First-principles data

Crystal & Space group & System & Functional & Remark & Result \\
\hline
InGaZnO$_{4}$ (indium gallium zinc oxide) & R3m & point defect Na$_{\mathrm{In}}$, 1-in-7 replacement & MACE-MPA-0 (machine-learned potential) & - & substitution energy E$_{sub}$ 2.34 eV \\
RuCu3S4 & I-42m & neutral S-on-Ru antisite, 32-atom cell, from the pure elements & DFT (LDA) & doubtful: it includes the strain energy of another functional's geometry & energy of formation 1.23 eV \\
intermetallic BaAgZn$_{2}$ & R-3m & neutral point defect B$_{\mathrm{i}}$, 32-atom supercell, elemental reference states & MACE-MPA-0 (machine-learned potential) & - & energy of formation 2.04 eV \\
Ti$_{6}$Al$_{3}$C$_{2}$N & P6$_{3}$22 & - & rMS-RPBEl & - & formation enthalpy -0.89 eV per atom \\
(11-20) intermetallic RuCo$_{2}$Ag surface & P3m1 & t$_{film}$ = 5.3 Å & hybrid DFT (HSE06) & - & calculated band-gap energy 0.00 eV \\
MgAl$_{2}$GeO$_{6}$ & C2/c & - & DFT (LDA) & - & m$_{e}$* 0.42 m_0 \\
MoVS$_{2}$Se$_{2}$ & P-6m2 & neutral point defect Se$_{\mathrm{S}}$, 24-atom supercell, elemental reference states & r2SCAN-L & doubtful: it includes the strain energy of another functional's geometry & energy of formation 0.33 eV \\
Hf$_{3}$ZrS$_{8}$ (hafnium zirconium sulfide) & Cm & - & r2SCAN+D3(BJ) & - & calculated band-gap energy 1.31 eV \\
Ce$_{2}$S$_{3}$ (cerium sulfide) & Pnma & (001) surface plane, t$_{film}$ = 7.6 Å & DFT (PBEsol) & - & density of states N(E) averaged over approximately E$_{F}$ ± 0.2 eV 2.909 states/eV per atom; spin polarisation near the Fermi level 93.71 %; largest single-site spin moment (m$_{max}$) 0.866 μB \\
Ti4CuNiAl6 & P-3m1 & - & hybrid DFT (HSE06) & - & calculated band-gap energy 0.00 eV \\
Sn$_{2}$PtSe$_{6}$ (tin platinum selenide) & P-31m & - & r2SCAN+rVV10 & - & m$_{h}$* (harmonic average over directions) 0.375 m_0; shear modulus (VRH average) 19.15 GPa; Hill Young's modulus E$_{H}$ 48.14 GPa; elastic tensor component C$_{11}$ 123.8 GPa; elastic tensor component C$_{12}$ 29.58 GPa; elastic tensor component C$_{13}$ 13.28 GPa \\
TaSnSe$_{4}$ (tantalum tin selenide) & C2/m & two-dimensional structure, 2-layer slab & DFT (r2SCAN) & doubtful & WF 5.36 eV \\